Simulation summary

We ran rSCAN on the (001) surface of MgHf$_{2}$O$_{5}$ (Cmcm) (15.5 Å thick film) and found that its calculated smallest valence-to-conduction band gap at the same k-point is 4.383 eV.

When Bi$_{2}$Te$_{3}$ (R$\bar{3}$m) is calculated with DFT (r2SCAN), the calculated smallest valence-to-conduction band gap at the same k-point is 0.465 eV. Measurements on Bi2Te3 (R-3m) find a smallest direct gap of 0.18 eV.

When the (11$\bar{2}$0) surface of ScH$_{2}$Cl (P6/mmm) (3.6 Å thick film) is calculated with DFT (LDA), the calculated smallest valence-to-conduction band gap at the same k-point is 2.050 eV.

We ran WC on the (11$\bar{2}$0) surface of TlAlPAs (P3m1) (10.3 Å thick film) and found that its calculated smallest valence-to-conduction band gap at the same k-point is 0.725 eV.